{"formula": "TiSiO4", "sg": "P-421m", "case": "(001) surface, 17.1 Å film", "xc": "r²SCAN", "calculated min. direct gap [eV]": 1.962}
{"formula": "Ta₂Ru₃Rh₃", "sg": "Pm", "xc": "r²SCAN", "Rh–neighbour distance averaged over the 12 closest atoms [Å]": 2.737, "Ru–neighbour distance averaged over the 12 closest atoms [Å]": 2.732}